Simulation summary

When Cu₃S₄Sb(110) surface (P4̄3m) (slab: large) is calculated with BEEF-vdW, on RPBE's structures, the H adsorption energy (BEEF-vdW) is -0.50 eV.

When Al₂Cu₃Gd(110) surface (Cmmm) is calculated with BEEF-vdW, on RPBE's structures, the H adsorption energy (BEEF-vdW) is -0.50 eV, the CO adsorption energy (BEEF-vdW) is -1.28 eV and the BEEF-vdW adsorption energy difference E_ads(H) − E_ads(CO) is 0.78 eV.

When La₄Te₃Zn(010) surface (Cmmm) is calculated with BEEF-vdW, on RPBE's structures, the H adsorption energy (BEEF-vdW) is -0.65 eV, the S adsorption energy (BEEF-vdW) is -3.03 eV and the E_ads(H) − E_ads(S) (BEEF-vdW) is 2.38 eV.

We ran BEEF-vdW, on RPBE's structures on Mo₂NbTi₂(112̄0) surface (R3̄m) and found that its H adsorption energy (BEEF-vdW) is -0.88 eV.